Computed values

Formula & Case & Functional & Remark & Result \\
\hline
bare W(110) against amorphous Si$_{3}$N$_{4}$ having 4.3 NH$_{2}$ and 4.3 NH sites per nm² & initial uptake of WCl5 after the inhibitor acetic acid (100 Pa; a full layer wherever it stays), precursor at 10 Pa & transition-state theory on optB88-vdW//r²SCAN+rVV10 (no better than guessing on published processes) & r2SCAN+rVV10 missed its lab check on sticking probabilities; first steps on ideal surfaces, not a film's selectivity; one patch of a glass that a learned potential made; the limits are for a further step that takes 1 s or no time; the slab has a lower form; this approach missed its lab check on selectivity; uptake on Si3N4 may be too low; uptake on W(110) may be too low & lower bound on the uptake rate on W(110) relative to that on Si$_{3}$N$_{4}$ at 250 °C, as log10 -28.1; lower bound on the uptake rate on W(110) relative to that on Si$_{3}$N$_{4}$ at 400 °C, as log10 -21.9; upper limit of the log10 uptake-rate ratio W(110)/Si$_{3}$N$_{4}$ at 250 °C -22.3; upper limit of the log10 uptake-rate ratio W(110)/Si$_{3}$N$_{4}$ at 400 °C -17.1 \\
CF$_{2}$/MgO(100), clean surface & coverage 0.71 per nm², intact & r²SCAN+rVV10 & at best metastable, as a reacted form is lower in r2SCAN+rVV10 & sum of the net atomic Bader charges over the adsorbate -0.35 e; vacuum energy level shift on adsorption 0.55 eV \\